Calculated properties

Task: estimate the transition-state theory on rev-vdW-DF2//r2SCAN+rVV10 (no better than guessing on published processes) result for the initial uptake of MoO2Cl2 after the inhibitor butylphosphonic acid (100 Pa; a full layer wherever it stays) on pristine Mo(110) compared to a-HfO2 with a surface OH density of 6.7 per nm² (precursor at 10 Pa) (remark: this method missed its lab check on sticking probabilities; first steps on ideal surfaces, not a film's selectivity; one patch of a glass that a learned potential made; this approach missed its lab check on selectivity; uptake on HfO2 is rough).
Answer: log10 of the uptake rate on Mo(110) over that on HfO2 (250 °C) -21.6